First-principles data

Calculations on Mg2Ge2N3Cl3 (R3) (+2.4% biaxial strain in the (10-10) plane) with DFT-PBEsol (remark: doubtful) yield a harmonic mean of the directional hole effective masses of 0.835 m_0.
Calculations on MgLa2O4 (I4/mmm) (+1.6% biaxial strain in the (001) plane) with DFT-PBE (remark: doubtful) yield a harmonic mean of the directional hole effective masses of 2.342 m_0.
Calculations on RbAgSe (I4/mmm) with PW91 yield a harmonic mean of the directional hole effective masses of 1.109 m_0.
Calculations on rhombohedral ordered AlP0.5As0.5 (R3m, no. 160) with MS2 yield a harmonic mean of the directional hole effective masses of 0.325 m_0.
With DFT-PBE, we obtain for Ga5AlAs6 (P3m1) (+0.8% uniaxial strain along [1-100]) (remark: doubtful: the gap is so narrow that the bands may be inverted) a harmonic mean of the directional hole effective masses of 0.053 m_0.
Calculations on rhombohedral Li4AsF (R-3m, no. 166) with DFT-PBE yield a harmonic mean of the directional hole effective masses of 0.358 m_0.
Calculations on tetragonal ordered PbZr0.5Ti0.5O3 (I4/m, no. 87) with DFT-PBE yield a harmonic mean of the directional hole effective masses of 0.676 m_0.
Calculations on rhombohedral lithium cobalt tantalum oxide (Li2Co3TaO8) (R-3m, no. 166) with DFT-PBEsol yield a harmonic mean of the directional hole effective masses of 2.505 m_0.
With GLLB-SC, we obtain for a sheet of In2NCl a harmonic mean of the directional hole effective masses of 0.249 m_0.
Calculations on tetragonal calcium lead hafnium oxide (CaPbHf2O6) (P4/mmm, no. 123) with DFT-PBEsol (remark: doubtful) yield a harmonic mean of the directional hole effective masses of 1.808 m_0.
Calculations on monoclinic ZrSn2S3Se3 (Cm, no. 8) with DFT (LDA) (remark: doubtful: the gap is so narrow that the bands may be inverted) yield a harmonic mean of the directional hole effective masses of 0.377 m_0.
Calculations on cubic ordered Ba0.5Sr0.5HfO3 (Fm-3m, no. 225) with DFT (r2SCAN) (remark: doubtful) yield a harmonic mean of the directional hole effective masses of 1.240 m_0.
With DFT-PBE, we obtain for rhombohedral ordered In0.4Ga0.2Al0.4N (R3m, no. 160) a harmonic mean of the directional hole effective masses of 0.376 m_0.
Calculations on monoclinic ordered W0.25Mo0.75S0.75Te1.25 (Cm, no. 8) with optB88-vdW yield a harmonic mean of the directional hole effective masses of 1.960 m_0.
Calculations on tetragonal Ruddlesden-Popper Sr3Hf2O7 (-1.6% (001) biaxial strain) with DFT-PBE yield a harmonic mean of the directional hole effective masses of 1.439 m_0, an E(ε) − E(0) of 7.516 meV atom⁻¹ and an average in-plane normal stress (+ tensile, − compressive) of -5.176 GPa.
With DFT (LDA), we obtain for WMoTe4 (Pmmn) (+1.5% uniaxial strain along [001]) a harmonic mean of the directional hole effective masses of 1.247 m_0.
With GLLB-SC, we obtain for SnBr4 (P21/c) (remark: doubtful) a harmonic mean of the directional hole effective masses of 1.388 m_0.
With DFT-PBEsol, we obtain for BaCl2 (P-62m) (-0.5% uniaxial strain along [11-20]) a harmonic mean of the directional hole effective masses of 1.085 m_0, an E(ε) − E(0) of 0.087 meV atom⁻¹ and a uniaxial stress (+ tensile, − compressive) of -0.200 GPa.
Calculations on orthorhombic HfGe3O8 (Pmmm, no. 47) with PW91 yield a harmonic mean of the directional hole effective masses of 1.719 m_0.
Calculations on tetragonal GeZrSi2O8 (I-4m2, no. 119) with DFT-PBE yield a harmonic mean of the directional hole effective masses of 1.992 m_0.
Calculations on tetragonal ordered Sn0.1Si0.4Ge0.5 (I-4, no. 82) (+1% uniaxial deformation along [100]) with DFT (r2SCAN) yield a harmonic mean of the directional hole effective masses of 0.144 m_0, an E(ε) − E(0) of 0.776 meV atom⁻¹ and a uniaxial stress (+ tensile, − compressive) of 1.186 GPa.
Calculations on monoclinic Ag2GeS3 (Cc, no. 9) with DFT-PBEsol (remark: doubtful: the gap is so narrow that the bands may be inverted) yield a harmonic mean of the directional hole effective masses of 0.224 m_0.
Calculations on orthorhombic ordered Sn0.5Ge0.5O2 (Pmn21, no. 31) ([100] axis strained by +1.5%, remaining dimensions unchanged) with DFT-PBE yield a harmonic mean of the directional hole effective masses of 1.529 m_0, an E(ε) − E(0) of 2.907 meV atom⁻¹ and a uniaxial stress (+ tensile, − compressive) of 5.811 GPa.
With DFT-PBE, we obtain for antifluorite K2PtCl6 a harmonic mean of the directional hole effective masses of 2.616 m_0.